Calculations on NaCl-type Al0.67Sc0.33N with 4.17% Ca and 4.17% Hf substitution on the cation sublattice (fully relaxed, single Al28Sc16Hf2Ca2N48 SQS) with PBEsol (remark: not checked against measurements) yield a unit-cell edge length a of 4.270 Å.
Calculations on a molybdenum interstitial defect (Mo_{i}) in MgZn3Se4 (P-43m) (ordered alloy) with G0W0@r2SCAN + r2SCAN relaxation energies (remark: a lower state may be missing; less sure for a partly filled d or f shell; the host's gap may be too narrow; not converged with the cell's size; not checked against measurements) yield a (1+/0) level relative to the valence band maximum of 2.52 eV.
Calculations on h-BN-like GaN with 8.33% In substitution on the cation sublattice, layers constrained to be planar (on a wurtzite-phase (0001) template at +2% epitaxial strain, single quasirandom Ga44In4N48 supercell) with LDA (remark: not checked against measurements) yield an energy above the wurtzite film of 471.0 meV per formula unit.
With ωB97M-V/C-PCM//B3LYP-D4, we obtain for the aqueous cleavage of the Sn-O bond of Sn(CH3)2(OH)-OSn(OH)2CH3 (a cluster model of a tin-oxo resist) by water (hydrolysis in pure H₂O, 3 explicit waters in addition to the reactants) (remark: this method missed its lab check; rough, as its top isn't a saddle; the metal has fewer neighbors than in many solids, so may react far more easily than its film; the metal may hold too few waters; ωB97M-V's barriers on metals are below measured ones; forms with a further bridge, which can be much lower, were left out) an activation free energy at 25 °C (largest rise from the reactants or any earlier minimum) of 39.8 kJ mol⁻¹ and a common logarithm of the transition-state theory (TST) rate per bond per second in pure water at 25 °C of 5.8.
Calculations on near-interfacial O_i defect in an a-HfO2/a-Al2O3 stack (0.3 Å from interface 2 in the amorphous Al2O3 layer, with 2 Al and 1 Hf nearest neighbors at charge 0 versus 2 Al and 1 Hf at charge -2) with HSE06 (remark: one site in one model; a metastable level; includes a wider rearrangement of the stack; the defect moves or rebonds away from this site; not converged with the cell's size; this method missed its lab check; includes rebonding) yield a vertical charge transition level above the VBM of amorphous HfO2 (charge -1 → -2) of 4.14 eV, an ionic relaxation energy in charge state -2 after a vertical transition from charge state -1 of 2.73 eV and a configuration-coordinate difference ΔQ between the -1 and -2 charge states of 23.9 amu^½ Å.
Calculations on the recoil ejection of AlF from the surface of fluorinated α-Al2O3(1-102) with 8.2 singly coordinated and 8.2 bridging F per nm² (E_kick = 21.16 eV away from the surface along its normal, on AlF as a whole incl. bridging ligands, single run, 5 Al-O and 2 F-Al anchoring bonds, Al 3.19 Å below the topmost atom, 1.22 nm² cell, 0 K, fragment tracked as kicked atoms with attached ligands, dissociated ones removed) with r2SCAN molecular dynamics yield a perpendicular kinetic energy of the ejecting fragment, t = 59.94 fs of 4.13 eV, a perpendicular kinetic energy of the ejecting fragment, t = 72.04 fs of 2.97 eV, a perpendicular kinetic energy of the ejecting fragment, t = 87.09 fs of 2.47 eV, a perpendicular kinetic energy of the ejecting fragment, t = 105.87 fs of 1.47 eV, a perpendicular kinetic energy of the ejecting fragment, t = 122.83 fs of 2.03 eV and a perpendicular kinetic energy of the ejecting fragment, t = 140.15 fs of 1.14 eV.
Calculations on Hf_Ru substitutional defect in amorphous Ru70Ta30 (averaged over the different sites) with PBEsol on r2SCAN geometries (remark: the same calculation in r2SCAN missed its lab check; a learned potential made the glass; some hops differ from the host atom's; only 2 sites gave a value; sites were chosen for an easy hop of the host's atom) yield a vacancy-mechanism activation energy referenced to Ru self-diffusion, ΔE_m − E_b with E_b positive for attraction of -1.22 eV.
Calculations on the nitrogen-strontium pair (N_{O}–Sr_{Hf}) in ferroelectric orthorhombic HfO2 (charge 0, spin 1/2, on the O site with 3 Hf at a mean 2.10 Å, about C1 symmetry, nucleus: O with 3 Hf at 1.99 to 2.18 Å, 2.72 Å from the atom with the most spin) with DD-PBE0 on HSE06 geometries (remark: the electron may be partly the host's own) yield a ¹⁷O hyperfine coupling (A_xx + A_yy + A_zz)/3 of -6.00 MHz, an anisotropic ¹⁷O hyperfine coupling constant b (A∥ = a + 2b) of -3.23 MHz, a ¹⁷O quadrupole coupling constant of 1.06 MHz and a ∫(ρ↑ − ρ↓) dV over the atom's Voronoi cell of 0.018 electrons.
With HSE06//r2SCAN+rVV10, we obtain for initially bare rutile SnO2(110), after replacing 1.6 O per nm² by S (1.29 nm² surface cell) (remark: sensitive to the slab's thickness) a shift of the vacuum level from the unmodified surface, relative to the potential deep in the slab of 0.06 eV.
With HSE06, we obtain for a platinum atom occupying a tin lattice site (Pt_{Sn}) in inverse spinel Zn2SnO4 (P4_122) a minimum stable charge q_min of 0.00 e.
With ωB97M-V/SMD//B3LYP-D4, we obtain for Ge-Ge bond cleavage by F⁻ in the germanium cluster model GeH2(GeH3)-GeH3 in water (1 M etchant, +4 explicit H2O, direct reaction, no adduct formed) (remark: this method missed its lab check; ωB97M-V's barriers for Ge and SiGe are far above those from measured etch rates) an activation free energy at 25 °C (largest rise from the reactants or any earlier minimum) of 153.9 kJ mol⁻¹, a decadic logarithm of the Eyring–Polanyi rate per bond in s⁻¹ at 25 °C with etchant at 1 mol dm⁻³ of -14.2 and a log10 of the bimolecular Eyring rate constant per bond (L mol⁻¹ s⁻¹, 25 °C, dilute limit) of -14.2.
Calculations on a lanthanum atom occupying a silicon lattice site (La_{Si}) in NiSi2 (Fm-3m) (chemical-potential range limited by precipitation of the pure elements or by vacancies forming spontaneously, without other compounds as competing phases) with RPBE on r2SCAN geometries (remark: not checked against measurements) yield a dissolution energy of La from bulk La (Ni-rich) of 2.06 eV and a dissolution energy of La from bulk La (Si-rich) of 2.53 eV.
Calculations on in-plane Zn diffusion at the Rh(111)/TiN(111) coincidence interface (N-terminated TiN) (domain-matched at 16:13 surface unit cells, 13.9° twist, TiN carrying strains of -0.4% and -0.4%) with RPBE (remark: the same calculation in r2SCAN missed its lab check; an idealized interface) yield a migration energy of the Zn–vacancy pair on Rh sites along [-101] of 1.42 eV and a migration energy of the Zn–vacancy pair on Rh sites along [1-21] of 1.42 eV.
Calculations on the aqueous cleavage of the Si-O bond of Si(OH)3-OSi(OSiH3)3 (a cluster model of SiO2) by H3PO4 (3 further explicit waters, etchant at 1 mol/L, associative path) with ωB97M-V/SMD//B3LYP-D4 (remark: this method missed its lab check) yield a product-complex free energy at 25 °C, referenced to the free reactants of 34.8 kJ mol⁻¹.
Calculations on the aqueous cleavage of the Si-O bond of Si(OH)2F-OSiH3 (a cluster model of SiO2) by HF2⁻ (2 further explicit waters, etchant at 1 mol/L, associative path) with ωB97M-V/SMD//B3LYP-D4 (remark: this method missed its lab check; the change with temperature is unreliable; rough, as its top isn't a saddle) yield an activation free energy at 80 °C (largest rise from the reactants or any earlier minimum) of 39.2 kJ mol⁻¹ and a decadic logarithm of the Eyring–Polanyi rate per bond in s⁻¹ at 80 °C with etchant at 1 mol dm⁻³ of 7.1.
Calculations on the gas-phase ligand-exchange reaction TaI5 + BCl3 → TaClI4 + BCl2I with PBE0-D3(BJ)//ωB97X-D3(BJ) (remark: not checked against measurements) yield a TS enthalpy at 298 K relative to separated reactants (singlet pathway, step 2 of 2) of 10.7 kJ mol⁻¹.
With RPBE//rev-vdW-DF2, we obtain for CH3CH(CH3)OH(ads) → CH3CH(CH3)O(ads) + H(ads) on Ru(0001) at a CH2CHCH2 precoverage of 2.9 nm⁻² (surface cell area 1.02 nm²) (remark: the reactant is unbound in this method, so this means little) an activation barrier relative to the adsorbed reactant of 0.67 eV.
With rev-vdW-DF2, we obtain for the reaction Ti(N(CH3)2)3(Cp)* → Ti(cyclo[CCHCHCHCH])(N(CH3)2)3* + H* on Si-terminated C54-TiSi2(111) precovered with 17.6 Ti per nm² (surface cell area 1.82 nm²) (remark: this method missed its lab check on clean surfaces' barriers; the program warned about an electronic state) an apparent activation barrier, referenced to the gas-phase reactant of -3.42 eV.
Calculations on the C2H5* fragmentation step giving CH3* + CH2* on an Rh(100) slab with rev-vdW-DF2 (remark: not checked against measurements) yield a reaction energy E_rxn, non-interacting separate adsorbates of -0.03 eV.
Calculations on a P vacancy near the interface of Al2O3 on In-terminated InP(001) (1.9 Å into the InP from interface 2, the lower cation-terminated (001) face of InP against Al2O3, at a site bonded to 4 In) with HSE06 (remark: one site in one model; one charge is only metastable; this method missed its lab check) yield a Fermi level above the amorphous Al2O3 VBM at which charge states -2 and -3 have equal formation energy of 3.06 eV and an E_CBM(a-Al2O3) − ε(-2/-3) of 2.38 eV.
Calculations on a nickel atom occupying a nitrogen lattice site (Ni_{N}) in Ta4N3 (I4/mmm) (B1-derived structure with ordered vacancies, energetically preferred inequivalent site) with r2SCAN (remark: not checked against measurements; the ideal crystal is unstable in this method) yield a defect formation energy of dissolved Ni, chemical potentials set by bulk Ni and N2 of 4.81 eV.
With r2SCAN molecular dynamics, we obtain for one impact of a neutral 25 eV Ar atom on silicon (111) terminated atop every surface silicon atom by hydrogen, with 7.8 hydrogen per nm² exchanged for fluorine (normal incidence, aim point 0.1 Å from the highest-lying Si, line–atom distances 0.10 Å (F, 1.6 Å above top) and 0.10 Å (Si, at top), 0 K slab, depth = distance below the highest host atom, negative when above) (remark: one trajectory, not a mean) a slab kinetic energy at 1.2 fs of 0.00 eV, a slab kinetic energy at 7.1 fs of 0.00 eV, a slab kinetic energy at 13 fs of 0.07 eV, a slab kinetic energy at 20.5 fs of 4.29 eV, a slab kinetic energy at 21.9 fs of 6.09 eV and a slab kinetic energy at 51.2 fs of 17.44 eV.
Calculations on a surface As atom (bonded to H and 3 Ga; 0.3 Å below the adsorbate-free surface's top heavy atom) beside the adsorbed product of the step NH3 → NH2* + H* (NH3 dissociates at a bond to H) on GaAs(110) (clean surface) (0.74 nm⁻² coverage) with PBEsol ΔSCF on r2SCAN+rVV10 geometries (remark: its lab check passed, but had no case like this; its calibration, in a metal, may not carry over; the product may have lower forms) yield an As 3d5/2 core-level binding energy (CLBE, from the surface's pre-adsorption vacuum level, aligned to one measured peak) of 46.29 eV.
Calculations on diffusion of the C_{O}-V_{O} complex in rock-salt MgO (path: the lowest for long-range travel, charge -2) with PBEsol (remark: a rival form or path lies close; not checked against measurements) yield a migration volume (positive if pressure raises the barrier) of 8.8 Å^3, a biaxial strain sensitivity of the activation energy for migration, (001) plane, tension positive, signed minimum over orientations of -201 meV/%, a highest slope of migration energy vs. tensile biaxial strain in the (001) plane among hop orientations of -79 meV/%, a smallest signed change in migration barrier per unit tensile strain over all orientations, uniaxial stress along [110] of -216 meV/% and a highest change in migration barrier per unit tensile strain over all orientations, uniaxial stress along [110] of 28 meV/%.